| Crystal | Symmetry | Case | Functional | Computed band gap [eV] |
|---|---|---|---|---|
| TaW6 | - | (10-10) film, about 10 Å thick ({541} on the underlying cubic axes), with Nb for the outermost W | HSE06 | 0.00 |
| WFeIr2 | I4/mmm | (100) surface, 5.7 Å film | PBEsol+DMFT | 0.00 |
| CaAg2S2 | P-3m1 | (11-20) surface, 4.1 Å film | TM | 1.27 |
| orthorhombic Ti₃TaW₄ | Cmm2 | (010) surface plane, t_film = 9.0 Å | HISS | 0.00 |